First-principles data

Within Boltzmann equation in PET-MAD, on a structure that the potential relaxed and DFT didn't, rhombohedral Y2PtB3C3Bi in R3, #146 (temperature: 300) is found to have a four-phonon scattering rate normalized to the total rate for heat-carrying phonons at 300 K (BTE with MLP force constants) of 6.7 %, a κ-weighted median phonon MFP (MLIP, BTE, 300 K) of 13.0 nm, a κL along a at 300 K (MLIP, BTE) of 11.80 W/(m K), a MLIP-BTE κl ∥ b at 300 K of 11.80 W/(m K) and a lattice thermal conductivity along the c axis at 300 K (BTE, MLIP) of 2.06 W/(m K).
Within Boltzmann equation in PET-MAD, on a structure that the potential relaxed and DFT didn't, rhombohedral silver cobalt iridium oxide Ag4Co3IrO8 in R-3m, #166 (temperature: 300, grain: 50) is found to have a four-phonon scattering rate normalized to the total rate for heat-carrying phonons at 300 K (BTE with MLP force constants) of 16.4 %, a κ-weighted median phonon MFP (MLIP, BTE, 300 K) of 57.3 nm, a κL along a at 300 K (MLIP, BTE) of 25.69 W/(m K), a MLIP-BTE κl ∥ b at 300 K of 25.69 W/(m K), a lattice thermal conductivity along the c axis at 300 K (BTE, MLIP) of 21.51 W/(m K) and an average lattice thermal conductivity at 300 K for a grain size of 50 nm (BTE, machine-learning potential) of 11.38 W/(m K).
CsRb2InAs2 in Ibam (temperature: 300) was studied in Boltzmann equation in PET-MAD, on a structure that the potential relaxed and DFT didn't, where its four-phonon scattering rate normalized to the total rate for heat-carrying phonons at 300 K (BTE with MLP force constants) equals 23.0 %, its κ-weighted median phonon MFP (MLIP, BTE, 300 K) equals 1.9 nm, its κL along a at 300 K (MLIP, BTE) equals 0.32 W/(m K), its MLIP-BTE κl ∥ b at 300 K equals 0.26 W/(m K) and its lattice thermal conductivity along the c axis at 300 K (BTE, MLIP) equals 0.50 W/(m K).
trigonal HfTa8Pt8AuGa9 in P31m, #157 (temperature: 300) was studied in Boltzmann equation in PET-MAD, on a structure that the potential relaxed and DFT didn't, where its four-phonon scattering rate normalized to the total rate for heat-carrying phonons at 300 K (BTE with MLP force constants) equals 3.9 %, its κ-weighted median phonon MFP (MLIP, BTE, 300 K) equals 177.9 nm, its κL along a at 300 K (MLIP, BTE) equals 13.20 W/(m K), its MLIP-BTE κl ∥ b at 300 K equals 13.20 W/(m K) and its lattice thermal conductivity along the c axis at 300 K (BTE, MLIP) equals 13.49 W/(m K).
Sr6La2Al4O15 in Cc (temperature: 300) was studied in Boltzmann equation in PET-MAD, on a structure that the potential relaxed and DFT didn't, where its four-phonon scattering rate normalized to the total rate for heat-carrying phonons at 300 K (BTE with MLP force constants) equals 16.8 %, its κ-weighted median phonon MFP (MLIP, BTE, 300 K) equals 5.3 nm, its κL along a at 300 K (MLIP, BTE) equals 0.88 W/(m K) and its lattice thermal conductivity along the c axis at 300 K (BTE, MLIP) equals 0.99 W/(m K).